{"formula": "Si (Fd-3m) doped with 1.56 at.% substitutional Ga (7.7×10²⁰ cm⁻³)", "case": "periodically doped with neutral impurities, r2SCAN cell parameters from before doping, excluding SOC", "xc": "LAK on r2SCAN geometries", "remark": "not checked against measurements", "rms hole–impurity matrix element times supercell volume at momentum transfer 0.58 Å⁻¹, 0.29 eV from the band edge [eV Å³]": 81}
{"formula": "P-4m2 phase of Si3Ge in which aluminum substitutes for 12.5% of the germanium atoms (1.5×10²¹ dopants per cm³)", "case": "long-range-ordered alloy, regularly spaced neutral dopants, constrained to the pristine r2SCAN cell, no SO coupling", "xc": "HSE06 on r2SCAN geometries", "remark": "not checked against measurements", "rms hole–impurity matrix element times supercell volume at momentum transfer 0.81 Å⁻¹, 0.34 eV from the band edge [eV Å³]": 93}
{"formula": "SiGe (F-43m) at a substitutional B doping level of 8.7×10²⁰ cm⁻³ (Ge-site dopant fraction x = 3.7%)", "case": "long-range-ordered alloy, regularly spaced neutral dopants, constrained to the pristine r2SCAN cell, no SO coupling", "xc": "TASK on r2SCAN geometries", "remark": "not checked against measurements", "rms hole–impurity matrix element times supercell volume at momentum transfer 0.65 Å⁻¹, 0.43 eV from the band edge [eV Å³]": 11}
{"formula": "Si3Ge (P-4m2) with Ga on 1.04% of the Si sites (3.8×10²⁰ cm⁻³)", "case": "ordered alloy, periodic array of neutral dopants, site beside 2 Si and 2 Ge, at the undoped r2SCAN lattice, site symmetry mm2, no spin-orbit coupling", "xc": "TASK on r2SCAN geometries", "remark": "not checked against measurements; another form is close in energy, and other methods may prefer it", "rms hole–impurity matrix element times supercell volume at momentum transfer 0.49 Å⁻¹, 0.25 eV from the band edge [eV Å³]": 59}
{"formula": "GaAs (F-43m) with Ge on 3.12% of the As sites (6.9×10²⁰ cm⁻³)", "case": "periodic array of neutral dopants, at the undoped r2SCAN lattice, no spin-orbit coupling", "xc": "TASK on r2SCAN geometries", "remark": "not checked against measurements", "rms hole–impurity matrix element times supercell volume at momentum transfer 0.55 Å⁻¹, 0.27 eV from the band edge [eV Å³]": 84}
{"formula": "GaAs (F-43m) at a substitutional Ge doping level of 8.1×10²⁰ cm⁻³ (As-site dopant fraction x = 3.7%)", "case": "periodically doped with neutral impurities, r2SCAN cell parameters from before doping, excluding SOC", "xc": "HSE06 on r2SCAN geometries", "remark": "not checked against measurements", "rms hole–impurity matrix element times supercell volume at momentum transfer 0.64 Å⁻¹, 0.34 eV from the band edge [eV Å³]": 60}
{"formula": "Ge (Fd-3m) doped with 0.781 at.% substitutional B (3.4×10²⁰ cm⁻³)", "case": "periodic neutral impurities, r2SCAN lattice of the undoped host, spin-orbit coupling neglected, conduction band minimum taken at the L point", "xc": "r2SCAN", "remark": "not checked against measurements", "rms hole–impurity matrix element times supercell volume at momentum transfer 0.48 Å⁻¹, 0.28 eV from the band edge [eV Å³]": 16}
{"formula": "In-doped 4H-SiC (P6₃mc, 1.0×10²¹ cm⁻³, 2.08% of C sites substituted)", "case": "neutral dopant in a periodic supercell, hexagonal site with 4 Si neighbors, undoped r2SCAN lattice parameters, 3m site symmetry, without SOC", "xc": "HSE06 on r2SCAN geometries", "remark": "not checked against measurements; another form is close in energy, and other methods may prefer it", "rms hole–impurity matrix element times supercell volume at momentum transfer 0.68 Å⁻¹, 0.26 eV from the band edge [eV Å³]": 45}
{"formula": "3C-SiC (F-43m) with In on 1.56% of the C sites (7.6×10²⁰ cm⁻³)", "case": "periodic array of neutral dopants, at the undoped r2SCAN lattice, no spin-orbit coupling", "xc": "TASK on r2SCAN geometries", "remark": "not checked against measurements", "rms hole–impurity matrix element times supercell volume at momentum transfer 0.62 Å⁻¹, 0.14 eV from the band edge [eV Å³]": 25}
{"formula": "Mo-site-doped 2H-MoSe2 (P63/mmc) with an atomic ratio Nb/(Mo + Nb) of 3.12% (5.0×10²⁰ cm⁻³)", "case": "ordered uncharged dopants in a bulk layered crystal, r2SCAN+rVV10-optimized lattice of the undoped material, spin-orbit effects ignored", "xc": "r2SCAN on r2SCAN+rVV10 geometries", "remark": "not checked against measurements", "rms hole–impurity matrix element times supercell volume at momentum transfer 0.95 Å⁻¹, 0.30 eV from the band edge [eV Å³]": 34}
{"formula": "2H-WS2 (P63/mmc) with As on 1.56% of the S sites (5.7×10²⁰ cm⁻³)", "case": "bulk layered crystal, periodic array of neutral dopants, at the undoped r2SCAN+rVV10 lattice, no spin-orbit coupling", "xc": "LAK on r2SCAN+rVV10 geometries", "remark": "not checked against measurements", "rms hole–impurity matrix element times supercell volume at momentum transfer 0.57 Å⁻¹, 0.52 eV from the band edge [eV Å³]": 60}
{"formula": "InAs (F-43m) at a substitutional Mg doping level of 6.6×10²⁰ cm⁻³ (In-site dopant fraction x = 3.7%)", "case": "ordered doping with neutral centers, lattice parameters constrained to undoped r2SCAN+rVV10 values, excluding spin-orbit coupling", "xc": "LAK on r2SCAN geometries", "remark": "not checked against measurements", "rms hole–impurity matrix element times supercell volume at momentum transfer 0.60 Å⁻¹, 0.28 eV from the band edge [eV Å³]": 6}
{"formula": "SiGe (F-43m) at a substitutional Tl doping level of 7.3×10²⁰ cm⁻³ (Ge-site dopant fraction x = 3.12%)", "case": "long-range-ordered alloy, regularly spaced neutral dopants, constrained to the pristine r2SCAN cell, no SO coupling", "xc": "LAK on r2SCAN geometries", "remark": "not checked against measurements", "rms hole–impurity matrix element times supercell volume at momentum transfer 0.57 Å⁻¹, 0.34 eV from the band edge [eV Å³]": 140}
{"formula": "GaAs (F-43m) with a substitutional zinc concentration of 1.4×10²¹ cm⁻³ (6.25% of the gallium sublattice)", "case": "periodically doped with neutral impurities, r2SCAN cell parameters from before doping, excluding SOC", "xc": "LAK on r2SCAN geometries", "remark": "not checked against measurements", "rms hole–impurity matrix element times supercell volume at momentum transfer 0.78 Å⁻¹, 0.29 eV from the band edge [eV Å³]": 65}
{"formula": "Mg-doped GaN (P63mc, 2.08% of Ga sites substituted, 9.2×10²⁰ cm⁻³)", "case": "periodically doped with neutral impurities, r2SCAN cell parameters from before doping, excluding SOC", "xc": "TASK on r2SCAN geometries", "remark": "not checked against measurements", "rms hole–impurity matrix element times supercell volume at momentum transfer 0.61 Å⁻¹, 0.17 eV from the band edge [eV Å³]": 31}
{"formula": "Si (Fd-3m) doped with 1.56 at.% substitutional B (7.7×10²⁰ cm⁻³)", "case": "periodically doped with neutral impurities, r2SCAN cell parameters from before doping, excluding SOC", "xc": "HSE06 on r2SCAN geometries", "remark": "not checked against measurements", "rms hole–impurity matrix element times supercell volume at momentum transfer 0.58 Å⁻¹, 0.29 eV from the band edge [eV Å³]": 31}
{"formula": "heavily boron-doped germanium (Fd-3m, 3.12% of sites substituted, 1.4×10²¹ cm⁻³)", "case": "periodic neutral impurities, r2SCAN lattice of the undoped host, spin-orbit coupling neglected, conduction band minimum taken at the L point", "xc": "HSE06 on r2SCAN geometries", "remark": "not checked against measurements", "rms hole–impurity matrix element times supercell volume at momentum transfer 0.78 Å⁻¹, 0.40 eV from the band edge [eV Å³]": 26}
{"formula": "GaN (hexagonal, P63mc) with 2.78% Mg occupancy on the Ga site (1.2×10²¹ cm⁻³)", "case": "periodically doped with neutral impurities, r2SCAN cell parameters from before doping, excluding SOC", "xc": "r2SCAN", "remark": "not checked against measurements", "rms hole–impurity matrix element times supercell volume at momentum transfer 0.61 Å⁻¹, 0.17 eV from the band edge [eV Å³]": 27}
{"formula": "GaN (hexagonal, P63mc) with 6.25% Zn occupancy on the Ga site (2.7×10²¹ cm⁻³)", "case": "periodically doped with neutral impurities, r2SCAN cell parameters from before doping, excluding SOC", "xc": "TASK on r2SCAN geometries", "remark": "not checked against measurements", "rms hole–impurity matrix element times supercell volume at momentum transfer 0.61 Å⁻¹, 0.17 eV from the band edge [eV Å³]": 40}
{"formula": "SiGe (F-43m) at a substitutional Ga doping level of 3.7×10²⁰ cm⁻³ (Si-site dopant fraction x = 1.56%)", "case": "long-range-ordered alloy, regularly spaced neutral dopants, constrained to the pristine r2SCAN cell, no SO coupling", "xc": "r2SCAN", "remark": "not checked against measurements", "rms hole–impurity matrix element times supercell volume at momentum transfer 0.49 Å⁻¹, 0.26 eV from the band edge [eV Å³]": 54}
{"formula": "Si3Ge in the P-4m2 structure with 0.694% substitution of Si by In (2.5×10²⁰ cm⁻³)", "case": "ordered alloy, periodic array of neutral dopants, site beside 2 Si and 2 Ge, at the undoped r2SCAN lattice, site symmetry mm2, no spin-orbit coupling", "xc": "LAK on r2SCAN geometries", "remark": "not checked against measurements; another form is close in energy, and other methods may prefer it", "rms hole–impurity matrix element times supercell volume at momentum transfer 0.40 Å⁻¹, 0.08 eV from the band edge [eV Å³]": 330}
{"formula": "GaAs (F-43m) with Cd on 1.56% of the Ga sites (3.4×10²⁰ cm⁻³)", "case": "periodic array of neutral dopants, at the undoped r2SCAN lattice, no spin-orbit coupling", "xc": "TASK on r2SCAN geometries", "remark": "not checked against measurements", "rms hole–impurity matrix element times supercell volume at momentum transfer 0.48 Å⁻¹, 0.20 eV from the band edge [eV Å³]": 61}
{"formula": "MoS2 (2H polytype, P63/mmc) containing 3.7×10²⁰ V atoms per cm³ on 2% of its Mo lattice sites", "case": "ordered uncharged dopants in a bulk layered crystal, r2SCAN+rVV10-optimized lattice of the undoped material, spin-orbit effects ignored", "xc": "LAK on r2SCAN+rVV10 geometries", "remark": "not checked against measurements", "rms hole–impurity matrix element times supercell volume at momentum transfer 0.46 Å⁻¹, 0.31 eV from the band edge [eV Å³]": 120}
{"formula": "W-site-doped 2H-WSe2 (P63/mmc) with an atomic ratio Ta/(W + Ta) of 3.12% (5.0×10²⁰ cm⁻³)", "case": "ordered uncharged dopants in a bulk layered crystal, r2SCAN+rVV10-optimized lattice of the undoped material, spin-orbit effects ignored", "xc": "TASK on r2SCAN+rVV10 geometries", "remark": "not checked against measurements", "rms hole–impurity matrix element times supercell volume at momentum transfer 0.95 Å⁻¹, 0.27 eV from the band edge [eV Å³]": 49}
{"formula": "SiGe (F-43m) with a substitutional indium concentration of 1.5×10²¹ cm⁻³ (6.25% of the silicon sublattice)", "case": "long-range-ordered alloy, regularly spaced neutral dopants, constrained to the pristine r2SCAN cell, no SO coupling", "xc": "LAK on r2SCAN geometries", "remark": "not checked against measurements", "rms hole–impurity matrix element times supercell volume at momentum transfer 0.80 Å⁻¹, 0.36 eV from the band edge [eV Å³]": 150}
{"formula": "GaAs (F-43m) with Mg on 1.56% of the Ga sites (3.4×10²⁰ cm⁻³)", "case": "periodic array of neutral dopants, at the undoped r2SCAN lattice, no spin-orbit coupling", "xc": "LAK on r2SCAN geometries", "remark": "not checked against measurements", "rms hole–impurity matrix element times supercell volume at momentum transfer 0.48 Å⁻¹, 0.20 eV from the band edge [eV Å³]": 33}
{"formula": "P-4m2 phase of Si3Ge in which gallium substitutes for 4.17% of the silicon atoms (1.5×10²¹ dopants per cm³)", "case": "ordered alloy, periodic array of neutral dopants, site beside 2 Si and 2 Ge, at the undoped r2SCAN lattice, site symmetry mm2, no spin-orbit coupling", "xc": "LAK on r2SCAN geometries", "remark": "not checked against measurements; another form is close in energy, and other methods may prefer it", "rms hole–impurity matrix element times supercell volume at momentum transfer 0.81 Å⁻¹, 0.34 eV from the band edge [eV Å³]": 120}
{"formula": "Si (Fd-3m) doped with 0.781 at.% substitutional Al (3.9×10²⁰ cm⁻³)", "case": "periodically doped with neutral impurities, r2SCAN cell parameters from before doping, excluding SOC", "xc": "LAK on r2SCAN geometries", "remark": "not checked against measurements", "rms hole–impurity matrix element times supercell volume at momentum transfer 0.50 Å⁻¹, 0.23 eV from the band edge [eV Å³]": 52}
{"formula": "heavily aluminum-doped silicon (Fd-3m, 3.12% of sites substituted, 1.5×10²¹ cm⁻³)", "case": "periodically doped with neutral impurities, r2SCAN cell parameters from before doping, excluding SOC", "xc": "TASK on r2SCAN geometries", "remark": "not checked against measurements", "rms hole–impurity matrix element times supercell volume at momentum transfer 0.82 Å⁻¹, 0.32 eV from the band edge [eV Å³]": 110}
{"formula": "3C-SiC (F-43m) with B on 6.25% of the Si sites (3.0×10²¹ cm⁻³)", "case": "periodic array of neutral dopants, at the undoped r2SCAN lattice, no spin-orbit coupling", "xc": "TASK on r2SCAN geometries", "remark": "not checked against measurements", "rms hole–impurity matrix element times supercell volume at momentum transfer 1.02 Å⁻¹, 0.17 eV from the band edge [eV Å³]": 34}
{"formula": "zinc-blende SiC (3C, F-43m) with 3.7% Al substitution on the Si sublattice (1.8×10²¹ dopants/cm³)", "case": "periodically doped with neutral impurities, r2SCAN cell parameters from before doping, excluding SOC", "xc": "r2SCAN", "remark": "not checked against measurements", "rms hole–impurity matrix element times supercell volume at momentum transfer 0.83 Å⁻¹, 0.26 eV from the band edge [eV Å³]": 17}
{"formula": "SiGe (F-43m) at a substitutional B doping level of 8.7×10²⁰ cm⁻³ (Si-site dopant fraction x = 3.7%)", "case": "long-range-ordered alloy, regularly spaced neutral dopants, constrained to the pristine r2SCAN cell, no SO coupling", "xc": "LAK on r2SCAN geometries", "remark": "not checked against measurements", "rms hole–impurity matrix element times supercell volume at momentum transfer 0.65 Å⁻¹, 0.43 eV from the band edge [eV Å³]": 15}